At the r2SCAN+rVV10 level, CuGaSiTe4 (I-4) shows a net magnetic moment μ of 0.0 μ_B/atom.